Simulation summary

[PBEsol ΔSCF on r2SCAN+rVV10 geometries] Mo(110) surface with a 1/2 ML (2×1) oxygen overlayer in threefold sites, N atom (in C2H8NSi; bonded to 2 C and Si, and to Mo of the surface) of reacted SiH3(NMe2) (split into C2H8NSi (on Mo and O) and H (on Mo)), surface coverage 0.89 nm⁻² (remark: its lab check passed, but had no case like this; other products may be lower): core-level N 1s binding energy (from the Fermi level, calibrated to one measured line) = 399.35 eV
[HSE06 ΔSCF on r2SCAN+rVV10 geometries] β-Si3N4(0001) with 6.0 NH2 and 6.0 NH per nm², surface N atom (bonded to 2 H and 2 Si; donating 2 H bonds to N; 1.4 Å below the adsorbate-free surface's top heavy atom) beside the adsorbed product of the step N-MoCl4* + N2H4 → N-MoCl3(NHNH2)* + HCl (earlier: MoCl5 binds at N-H and loses Cl as HCl), coverage 0.67 per nm² (remark: its lab check passed, but had no case like this; the product may have lower forms): core-level N 1s binding energy (from the vacuum level of the adsorbate-free surface, calibrated to one measured line) = 402.90 eV, core-level N 1s binding-energy shift (relative to the substrate's own line) = 2.47 eV